Simulation summary

DFT-r2SCAN predicts that AlIn2P2As [P3m1, no. 156] (+1% biaxial strain in the (0001) plane, other dimensions held) has a mean nearest-neighbour (NN) spacing of 2.487 Å, a minimum first-shell distance around Al of 2.365 Å and a distance from Al to its farthest first-shell neighbor of 2.520 Å. DFT-HSE06 gives IrPb2O3 [Immm, no. 71] a volume per atom of 15.8 A^3/atom.